{"compound": "otherwise hydrogen-covered (000-1) face of 4H-SiC with bilayer steps", "system": "reaction SiCl2(g) → SiCl2* (addition to dangling bonds; the Si atom bridges the two sites) at an atom of a step's edge and a top atom bonded to it (bare Si and bare C), surface cell area 2.62 nm²", "method": "r2SCAN+rVV10", "remark": "one of the step's bonds has already formed", "ΔZPE_ads before reaction [eV]": 0.03}
{"compound": "W(C₂H₄)Cl₄/W(110)", "method": "rev-vdW-DF2", "remark": "some starts fell apart, so it may be short-lived", "intra-adsorbate C–C bond length [Å]": 1.52, "adsorbate C–H bond length [Å]": 1.15, "longest W-Cl bond length in the adsorbate [Å]": 2.67}
{"compound": "gaseous triethoxoantimony (Sb(OEt)3)", "system": "C atom (bonded to 3 H and C; one of 3 alike), isolated-molecule calculation", "method": "r2SCAN+rVV10", "C-H bond distance [Å]": 1.09, "bonded C–C distance [Å]": 1.51}
{"compound": "anatase cell of 8 TiO₂ units in which scandium replaces 4 of the titanium atoms and 2 oxygen atoms are missing", "system": "energetically most favorable arrangement found, stress-free (C2/m), referred to the ideal anatase cell with a ≤ b", "method": "LDA", "remark": "not checked against measurements; the anatase cell is partly reconstructed", "cell parameter a [Å]": 3.521, "unit-cell edge length b [Å]": 3.899, "lattice parameter c [Å]": 10.396, "V/f.u. [Å^3]": 34.65, "max(abs(α − 90°), abs(β − 90°), abs(γ − 90°)) [deg]": 13.5}
{"compound": "transition state of the gas-phase protolysis Ni(acac)2 + N2H4 → Ni(NH2NH)(acac) + Hacac", "system": "singlet path, step 1 of 2; Hacac: acetylacetone (enol), acac: acetylacetonate", "method": "ωB97X-D3(BJ)", "remark": "spin-contaminated", "interatomic distance R(Ni-O) for the bond cleaved during the reaction [Å]": 2.03, "Ni-O Mayer bond order (bond broken by the reaction)": 0.35, "interatomic distance R(H-N) for the bond cleaved during the reaction [Å]": 1.03, "H-N Mayer bond order (bond broken by the reaction)": 0.94, "nickel–nitrogen distance for the bond that the reaction forms [Å]": 1.95, "Mayer bond order (MBO) of the Ni–N bond created during the reaction": 0.82}
{"compound": "oxygen vacancy near the a-SiO₂/a-InGaZnO₄ interface", "system": "distance to interface 2 = 0.1 Å, in a-SiO₂, nearest neighbors 2 × In, 1 × Si", "method": "HSE06", "remark": "one site in one model; a metastable level; this method missed its lab check; includes rebonding", "Franck–Condon (vertical) transition level from charge +1 to 0, above E_v of a-InGaZnO₄ [eV]": 3.45, "E(q = 0, geometry of q = +1) − E(q = 0, relaxed geometry) [eV]": 2.12, "Franck–Condon (vertical) transition level from charge 0 to +1, above E_v of a-InGaZnO₄ [eV]": 0.09, "E(q = +1, geometry of q = 0) − E(q = +1, relaxed geometry) [eV]": 1.23, "1D configuration coordinate offset ΔQ, charge states +1/0 [amu^½ Å]": 19.0}
{"compound": "SiBr₃I on Si-terminated h-MoSi₂(10-11)", "method": "optB88-vdW//rev-vdW-DF2", "remark": "the same calculation in rev-vdW-DF2 missed its lab check", "energy of adsorption (negative = exothermic) [eV]": -0.74, "E_f (vs. HBr(g), SiH₄(g), HI(g), H₂(g)) [eV]": -3.73}
{"compound": "reaction Ir(EtCp)(cod)* → Ir(cyclo[C(CHCH3)CHCHCHCH])(cod)* + H* on Ir(111)", "system": "cod: 1,5-cyclooctadiene", "method": "harmonic transition-state theory on r2SCAN+rVV10//rev-vdW-DF2", "remark": "the same calculation in rev-vdW-DF2 missed its lab check on barriers", "log10 of the forward rate constant in s⁻¹ at 200 °C": 10.0, "log10 of the forward rate constant in s⁻¹ at 300 °C": 10.4, "log10 of the forward rate constant in s⁻¹ at 400 °C": 10.7, "log10 of the backward rate constant in site⁻¹ s⁻¹ at 300 °C and unit coverages": -18.4, "log10 of the reaction probability per incident gas molecule at 300 °C": 0.0}
{"compound": "dissociation of gaseous SiF(OSiH₃) into SiF and SiH₃O", "method": "r2SCAN-D4//ωB97X-D3(BJ)", "remark": "not checked against measurements", "0 K bond dissociation energy [eV]": 5.45}
{"compound": "zinc-blende AlAs", "space_group": "F-43m", "system": "vacancy of As, charge +1, atom: As with 4 Al at 2.45 to 2.49 Å, 4.0 Å from the defect", "method": "r2SCAN", "remark": "the vacancy's electrons may be shared out unevenly", "ground-state q_Bader(As) [e]": -1.97, "Bader charge difference Δq of As (defective minus pristine crystal) [e]": 0.02}
{"compound": "gaseous methanesulfonic acid (MeSO3H)", "system": "C atom (bonded to 3 H and S), isolated-molecule calculation", "method": "r2SCAN on r2SCAN+rVV10 geometries", "ground-state partial charge on C from Bader analysis [e]": -0.16, "C Bader charge (core-hole state, incl. hole charge) [e]": -1.18}
{"compound": "uncovered (0001) face of ruthenium", "system": "S atom (in F3S; bonded to 3 F, and to Ru of the surface) of reacted SF6 (split into F3S (on Ru) and 3 × F (on Ru)), adsorption density 0.99 nm⁻²", "method": "PBEsol ΔSCF on r2SCAN+rVV10 geometries", "remark": "its lab check passed, but had no case like this; other products may be lower", "S 2p3/2 XPS peak position on a Fermi-referenced binding-energy scale calibrated with one measured line [eV]": 166.99}
{"compound": "the Nb adatom on Nb/Si-terminated C40 NbSi2(11-20)", "system": "ideal cut, lowest-energy termination", "method": "RPBE", "remark": "the same calculation in r2SCAN missed its lab check on pure metals' adatoms; a lower path may exist; this ideal face wouldn't be stable in equilibrium", "activation energy for migration across [001] [eV]": 2.21, "E_a of diffusion ⊥ [001], formation energy included, stoichiometric crystal at 300 °C [eV]": 3.45, "transition-state energy above the lowest-lying metastable state on the migration path across [001] [eV]": 1.51}
{"compound": "the gas-phase reaction In(NEt2) → In + NEt2", "method": "a collision-limit estimate on r2SCAN-D4//PBE0-D3(BJ)", "remark": "not checked against measurements; spin-orbit coupling is treated only roughly", "log10(k∞,max/s⁻¹) at 200 °C": -8.8, "log10(k∞,max/s⁻¹) at 300 °C": -4.4, "log10(k∞,max/s⁻¹) at 400 °C": -1.3}
{"compound": "a-InGaZnO (In:Ga:Zn = 3:1:1)", "system": "In atom (neighbours O at 2.10, 2.13, 2.15, 2.17 and 2.44 Å; nearest metal Zn at 2.90 Å; 2.28 Å from the defect) at an O vacancy (charge +2; the missing O was bonded to 4 In; nearest metals In at 2.3 Å, In at 2.4 Å, In at 2.5 Å, In at 2.6 Å and In at 3.6 Å)", "method": "LAK on r2SCAN geometries", "remark": "such values missed their lab check, which had only other elements; a learned potential made the glass", "¹¹⁵In NMR quadrupolar coupling parameter C_Q [MHz]": -214, "quadrupole asymmetry parameter η": 0.40}
{"compound": "reaction RhO(EtCp)* → RhO* + (EtCp)* on Rh(211)", "method": "rev-vdW-DF2", "remark": "this method missed its lab check; a bond is so stretched that an adsorbate may be little more than its pieces; the saddle has no imaginary mode on a rigid slab; the barrier may be far too high, as the path may not begin at the reactant's lowest pose", "E_a from the adsorbed reactant [eV]": 0.31}